According to AM05, CoNi$_{3}$Ge$_{2}$Si$_{2}$ (No. 6) (biaxially strained by +0.5% in the (001) plane) has a density of states within about 0.2 eV of the Fermi energy of 0.292 states/eV per atom, a strain energy of 0.588 meV atom⁻¹ and an average in-plane normal stress (+ tensile, − compressive) of 1.501 GPa.

According to r2SCAN+rVV10, CoCu$_{2}$Al (No. 166) has a density of states within about 0.2 eV of the Fermi energy of 0.475 states/eV per atom, a Fermi-surface average of v$_{F}$ of 4.698 10⁵ m/s, a spin polarisation near the Fermi level of -36.26 % and a largest local spin magnetic moment μ$_{spin}$ of 1.978 μ_B.

At the PBE+SOC level, LuCuSn (No. 186) shows a density of states within about 0.2 eV of the Fermi energy of 0.153 states/eV per atom.

According to DFT (LDA), CoAu$_{2}$Ag (No. 25) (biaxially strained by +0.5% in the (001) plane) has a density of states within about 0.2 eV of the Fermi energy of 1.169 states/eV per atom, a Fermi-surface average of v$_{F}$ of 2.543 10⁵ m/s, a spin polarisation near the Fermi level of -72.81 % and a largest local spin magnetic moment μ$_{spin}$ of 1.766 μ_B.

According to DFT (r2SCAN), LiMo$_{3}$S$_{6}$ (No. 164) (pressure: 1.5 GPa) has a density of states within about 0.2 eV of the Fermi energy of 0.521 states/eV per atom.

According to DFT (LDA), ordered Sn$_{0.4}$Ge$_{0.2}$Si$_{0.4}$ (No. 44) (uniaxial strain ε = +1.2% along [100]) has a density of states within about 0.2 eV of the Fermi energy of 0.043 states/eV per atom, a strain energy of 1.225 meV atom⁻¹ and a σ (uniaxial, tension positive) of 1.295 GPa.

At the WC level, CoGa$_{2}$ (No. 123) shows a density of states within about 0.2 eV of the Fermi energy of 0.454 states/eV per atom and a Fermi-surface average of v$_{F}$ of 5.007 10⁵ m/s.

According to DFT (PBEsol), WSiC$_{2}$ (No. 156) has a density of states within about 0.2 eV of the Fermi energy of 0.269 states/eV per atom, a Fermi-surface average of v$_{F}$ of 4.620 10⁵ m/s, a G$_{VRH}$ of 111.0 GPa, a VRH-averaged elastic modulus E of 287.7 GPa, a C11 of 412.6 GPa and a C12 of 136.2 GPa.

At the vdW-DF-C09 level, 1T-NbTe2 (P-3m1) (+3% biaxial strain in the (0001) plane) shows a density of states within about 0.2 eV of the Fermi energy of 0.731 states/eV per atom, a Fermi-surface average of v$_{F}$ of 3.909 10⁵ m/s and an average in-plane normal stress (+ tensile, − compressive) of 3.119 GPa.

According to DFT (PBEsol), MnGa$_{2}$SiO$_{6}$ (No. 187) (with the lattice vectors of MnGa$_{2}$GeO$_{6}$) has a density of states within about 0.2 eV of the Fermi energy of 0.121 states/eV per atom, a spin polarisation near the Fermi level of 5.80 % and a largest local spin magnetic moment μ$_{spin}$ of 3.972 μ_B.

According to DFT (r2SCAN), MoNbSi$_{2}$ (No. 166) has a density of states within about 0.2 eV of the Fermi energy of 0.821 states/eV per atom and a Fermi-surface average of v$_{F}$ of 4.144 10⁵ m/s.

At the DFT (LDA) level, Ge$_{3}$C (No. 115) (remark: doubtful) shows a density of states within about 0.2 eV of the Fermi energy of 0.029 states/eV per atom.

At the DFT (r2SCAN) level, NbW$_{2}$ (No. 164) shows a density of states within about 0.2 eV of the Fermi energy of 0.411 states/eV per atom and a Fermi-surface average of v$_{F}$ of 8.277 10⁵ m/s.

At the revPBE level, L12 TaIr$_{3}$ (No. 221) shows a density of states within about 0.2 eV of the Fermi energy of 0.367 states/eV per atom, a Fermi-surface average of v$_{F}$ of 5.977 10⁵ m/s, a G$_{VRH}$ of 205.6 GPa, a VRH-averaged elastic modulus E of 506.5 GPa, a C11 of 522.3 GPa and a C12 of 211.0 GPa.

According to DFT (PBE), θ-TaN (P-6m2) has a density of states within about 0.2 eV of the Fermi energy of 0.034 states/eV per atom, a G$_{VRH}$ of 242.6 GPa, a VRH-averaged elastic modulus E of 586.5 GPa, a C11 of 639.4 GPa, a C12 of 199.6 GPa and a C13 of 133.6 GPa. Measurements on TaN (ε, P-62m) find a Young's modulus of 575.65 GPa (293 K).

According to DFT (LDA), Pb$_{2}$HgSeTe$_{2}$ (No. 164) (remark: doubtful) has a density of states within about 0.2 eV of the Fermi energy of 0.130 states/eV per atom.